Computed values

HISS predicts that O vacancy with added S near the amorphous HfO2/amorphous In2O3 interface (a-In2O3 side of interface 1, d = 0.6 Å) (remark: one site in one model; shallow levels aren't counted; the passivant doesn't stay bonded at the defect; includes a wider rearrangement of the stack) has a stable charge with the Fermi level at the VBM of amorphous In2O3 of 4 e and a stable charge with the Fermi level at the CBM of amorphous In2O3 of 0.00 e.